DFT results

crystal, space group, case, method, remark, theoretical band gap [eV], expt.
GeMo₂SiTa₂, "P4mm, #99", -, r2SCAN-L, -, 0.00, -
kesterite CZTSe, -, at 6 GPa, evGW0@r2SCAN, -, 0.49, "Cu2ZnSnSe4 (kesterite, I-4) at ambient pressure: band gap 1.05 eV (300 K, direct)"
H₂HfSe, "Pmn2₁, #31", -1% axial strain in the [100] direction, DFT (PBEsol), -, 0.00, -
CdRuPdIn, F-43m, -, HISS+SOC, -, 0.00, -
AuBi₃Cu₂Mg₆, "Immm, #71", -, HISS, -, 0.00, -
Ag₃GaIn₂O₆, "C2/m, #12", -, DD-r2SCANH+SOC, -, 2.25, -
YGa2AlN4, Pmm2, on the lattice of ScGa2AlN4, r2SCAN+D3(BJ), -, 2.36, -
As₄Ga₃In, "Pmm2, #25", -, r2SCAN meta-GGA, -, 0.57, "In0.25Ga0.75As (alloy, F-43m): band gap 1.18 eV (film, strained on GaAs, optical measurement)"
Ag₂AuCu₃In₃Y₃, "Imm2, #44", -, DFT (PBEsol), -, 0.00, -
AlIn₃NP₃, "Cm, #8", -, vdW-DF-cx, -, 0.00, -
MgHgZn2S4, P3m1, -, ωB97X, -, 6.61, -
Li₂STe₃Tl₂, "C2, #5", ε_biax = +0.5% in the (001) plane, GW (G0W0@r2SCAN), -, 1.53, -
C₃Si₅, "I4̄2m, #121", -, r2SCAN meta-GGA, -, 0.44, -
CuNi₂Y₂, "Immm, #71", -, HSE06 hybrid DFT, -, 0.00, -
Ru₃SnTi₂, "P3̄m1, #164", in the unit cell of Sc₂Ru₃Sn, HSE06 hybrid DFT, -, 0.97, -
TiMo3S5Te3, P3m1, -, HSEsol+SOC, -, 0.00, -
Al₂GaSb₃, "C222₁, #20", -, mBJ, -, 1.48, -
Cd₂RuZr₃, "P4/mmm, #123", in the unit cell of Ti₃RuCd₂, r2SCAN-L, -, 0.00, -
Co₃Ga₄Ti, "P4/mmm, #123", -, HSE06 hybrid DFT, -, 0.00, -
LaCo2In2B, P4/mmm, -, HSE06 hybrid DFT, -, 0.00, -
AgAsIn₂S₂, "I4̄m2, #119", -, HSE06 hybrid DFT, -, 0.80, -
Cu₂TaW, "P6̄m2, #187", in the unit cell of TiTaCu₂, HSE06 hybrid DFT, -, 0.00, -
silicon carbide, "P4₂/mnm, #136", -, HSE06 hybrid DFT, -, 2.97, "SiC (4H, P63mc): band gap 3.3 eV (approximate)"
BeGePAs, Cc, -, WC, -, 0.64, -
SeSiZr₃, "Cmcm, #63", ε_biax = +2.4% in the (001) plane, HSE06 hybrid DFT, -, 0.00, -
RbK4F5, C2/m, -, HSE06 hybrid DFT, -, 7.97, -
calcium nitride, "P3̄m1, #164", ε_biax = -2.4% in the (101̄0) plane, TPSSh, -, 2.35, "unstrained Ca3N2 (α, anti-bixbyite, Ia-3): band gap 1.55 eV"
CdHg2ZnTe4, P-4m2, +1% biaxial strain in the (110) plane, PBEsol+D3, doubtful: the gap is so narrow that the bands may be crossed or inverted, 0.05, -
Mg₂PRh₂, "P4/mbm, #127", -, vdW-DF-cx, -, 0.00, -
Cd₂S₃Sn, "Immm, #71", -, DFT-LDA, -, 0.00, -
AlInY₄, "P6̄m2, #187", in the unit cell of Sc₄InAl, HSE12, -, 0.00, -
SiTiV, "P4/nmm, #129", -2% axial strain in the [100] direction, r2SCAN meta-GGA, -, 0.00, -